First-principles data

V5Si3 (space group P63/mcm), Ti substituting for V (15-fold site), 1 in 20 | r2SCAN (remark: doubtful) | density of states within about 0.4 eV of the Fermi level: 0.694 states/eV per atom